{"formula": "c-Si", "case": "substitutional gold next to substitutional tellurium (Au_Si–Te_Si), charge state +1, S = 1, approximately C_3v symmetry", "xc": "r2SCAN on HSE06 geometries", "remark": "the ground state is unsure", "net spin magnetization summed over all Au sites [electrons]": 0.33, "net spin magnetization summed over all Si sites [electrons]": 1.66, "net spin magnetization summed over all Te sites [electrons]": 0.01}
{"formula": "periclase (MgO)", "case": "gold dopant on a magnesium site (Au_Mg), charge +1, spin 1, about Oh symmetry", "xc": "DD-PBE0 on HSE06 geometries", "net spin magnetization summed over all Au sites [electrons]": 0.94, "net spin magnetization summed over all Mg sites [electrons]": 0.01, "net spin magnetization summed over all O sites [electrons]": 1.05}
{"formula": "zincblende SiC", "case": "gold dopant on a silicon site (Au_Si), 3C phase, -2 charge state, spin-1/2 state, near-Cs symmetry", "xc": "PBEsol on HSE06 geometries", "net spin magnetization summed over all Au sites [electrons]": 0.19, "net spin magnetization summed over all C sites [electrons]": 0.68, "net spin magnetization summed over all Si sites [electrons]": 0.13}